Calculated properties

## Be2Pb2PAs3 (#5)
HSE06 results
mean distance from Pb to its 4 nearest neighbours: 2.670 Å

## Ge3Sn2Pb3 (Fmm2)
r2SCAN results
mean distance from Pb to its 4 nearest neighbours: 2.833 Å

## ordered Sn0.5Si0.5Pb2 (#8)
r2SCAN results
mean distance from Pb to its 4 nearest neighbours: 2.935 Å

## SnPbGe5Se5Te2 (#44)
r2SCAN results
mean distance from Pb to its 4 nearest neighbours: 2.992 Å

## intermetallic Co2InSn2Pb (#65)
r2SCAN results
mean distance from Pb to its 4 nearest neighbours: 2.763 Å